We ran HSE on Fe₃IrO₆ [Ia3̄, #206] and found that its computed E_g^dir is 2.02 eV. When Cu4I3Br [Pm] is calculated with derived from VASP (r2SCAN) and from the RPA on formation and cohesion (on r2SCAN's orbitals), the RPA correction to the DFT formation energy is -0.09 eV per atom. We ran r²SCAN on VCuSi2 [Pmma] and found that its mass density is 5.65 g cm⁻³, its signed distance to the hull of all other phases (positive above) is 99 meV/atom, its E_coh is 4.73 eV per atom and its DOS(E_F) is 0.36 per eV per atom. We ran r²SCAN on CaSiP2 [I-42d] and found that its mass density is 2.50 g cm⁻³, its signed distance to the hull of all other phases (positive above) is 28 meV/atom and its E_coh is 4.18 eV per atom. We ran r²SCAN on CrFeNi2 [I4/mmm] and found that its volume per atom is 11.4 A^3/atom. We ran r²SCAN on NaNbVI₆ [P4₂/m, #84] and found that its mass density is 4.73 g cm⁻³, its signed distance to the hull of all other phases (positive above) is 86 meV/atom and its E_coh is 3.01 eV per atom. We ran HSE on BaAgAs [P6₃/mmc, #194] and found that its computed E_g^dir is 0.69 eV. We ran r2SCAN+rVV10 on Li₂C₂O₄·8H₂O [P1̄, #2] and found that its total magnetic moment per atom is 0.00 μ_B/atom. We ran r2SCAN+rVV10 on Ge₅Te₃ [C2/m, #12] and found that its mass density is 5.30 g cm⁻³, its signed distance to the hull of all other phases (positive above) is 45 meV/atom, its E_coh is 3.48 eV per atom and its DOS(E_F) is 0.04 per eV per atom. When the (0001) surface of Sr2MgMn2P2O2 [P-3m1] is calculated with r²SCAN (remark: may be polar), the specific surface energy is 0.59 J m-2. When Cs₂Cu₃TiF₁₂ [R3̄m, #166] is calculated with r2SCAN+U, the E(lowest collinear) − E(spin spiral) is 0.0 meV per magnetic atom, the turn angle per unit length of the magnetic spiral is 0 ° per nm and the deviation from collinearity of the nearest mutually rotated spins in the spin spiral is 0.00 °. When CaBe₄CN₂ [P3̄m1, #164] is calculated with r²SCAN, the volume per atom is 8.4 A^3/atom. We ran r²SCAN on FeCoAu₂ [P4/mmm, #123] and found that its total magnetic moment per atom is 1.29 μ_B/atom. When a (2 1 1) slab of CoBr₂ [Pnnm, #58] is calculated with r2SCAN+rVV10, the ionization energy is 6.50 eV. When Fe2Rh [I4/mmm] is calculated with r²SCAN, the mass density is 9.24 g cm⁻³, the signed distance to the hull of all other phases (positive above) is 3 meV/atom, the E_coh is 5.12 eV per atom and the DOS(E_F) is 0.50 per eV per atom. When Li2GeIrO6 [P2/c] is calculated with r²SCAN, the total magnetic moment per atom is 0.00 μ_B/atom. We ran r²SCAN on PdHf₂O₅ [P1, #1] and found that its mass density is 9.36 g cm⁻³, its signed distance to the hull of all other phases (positive above) is 84 meV/atom and its E_coh is 6.79 eV per atom. We ran r²SCAN on Na₂OsF₇ [Fd3̄m, #227] and found that its mass density is 4.67 g cm⁻³ and its E_coh is 4.09 eV per atom. When Co3Si5 [I4/m] is calculated with r²SCAN, the volume per atom is 11.9 A^3/atom. When AuZn₂Bi [P2₁/m, #11] (no spin) is calculated with r2SCAN+rVV10, the volume per atom is 20.6 A^3/atom. We ran r²SCAN on AcPdO₃ [Pnma, #62] and found that its first-stage gravimetric O₂ release capacity is 2.1 %. We ran r²SCAN on K₂LiTa₃O₉ [Cmmm, #65] and found that its heat of formation is -2.89 eV per atom. When Mn3Pd [P-4m2] is calculated with r²SCAN, the total magnetic moment per atom is 0.00 μ_B/atom. We ran r²SCAN on Ba4TiTa3O12 [P4/mmm] (plane: (0 0 1), along: 1 0 0) and found that its (001)[100] ideal shear strength is 29.4 GPa and its shear strain corresponding to the ideal shear strength is 32 %. We ran r2SCAN+rVV10 on SnCF₈ [P4̄2m, #111] and found that its heat of formation is -2.25 eV per atom. We ran r2SCAN+U+rVV10 on MnI2Cl8 [P42/n] and found that its maximum atomic magnetic moment μ_max is 4.47 μB, its μ_0M is 0.00 T and its energy gain of the FM state over the most stable alternative spin configuration is -1 meV per magnetic atom. We ran r2SCAN+rVV10 on Ca₂SnS₄ [I4̄, #82] and found that its volume per atom is 30.1 A^3/atom. We ran r2SCAN+rVV10 on HfSn3O5 [Pcca] and found that its volume per atom is 15.1 A^3/atom. We ran a test of r2SCAN's magnetic order (no splitting calculated) on Mn2ZrO6 [P42/mnm] (remark: not an altermagnet) and found that its mean altermagnetic spin-splitting energy calculated with the HSE06 hybrid functional is 0.000 eV. We ran r²SCAN on In₂Sn₃Si₂ [P1, #1] and found that its heat of formation is 0.07 eV per atom. We ran r2SCAN+U on MnFe6In3GaTiO18 [Pc] and found that its volume per atom is 11.3 A^3/atom. When Mn3GaH [P4mm] is calculated with r²SCAN, the mass density is 6.97 g cm⁻³, the signed distance to the hull of all other phases (positive above) is -27 meV/atom, the E_coh is 3.14 eV per atom and the DOS(E_F) is 0.46 per eV per atom.